Simulation summary

Calculations on a dilute Ga solute in beta-Sn (I41/amd) with DFT (r2SCAN) (remark: it replaces Sn) yield a heat of solution ΔH_sol from the pure element of 0.20 eV, a ΔV of -9.5 Å³ per solute atom and a binding energy Eb of the most strongly bound adjacent solute–vacancy pair of -0.03 eV.
Calculations on an isolated Zr solute atom in Ti5Al2C3 MAX phase with DFT (r2SCAN) (remark: it replaces Ti; with a chemical potential of -0.66 eV for the replaced atom) yield a heat of solution ΔH_sol from the pure element of -0.26 eV.
With DFT (r2SCAN), we obtain for a dilute B solute on P's site in MnCoP (Pnma) (remark: with a chemical potential of -1.55 eV for the replaced atom) a heat of solution ΔH_sol from the pure element of -0.30 eV.
With DFT (r2SCAN), we obtain for an isolated Sn solute atom in L12 TiAl3 (remark: it replaces Al; with a chemical potential of -0.22 eV for the replaced atom) a heat of solution ΔH_sol from the pure element of 1.12 eV.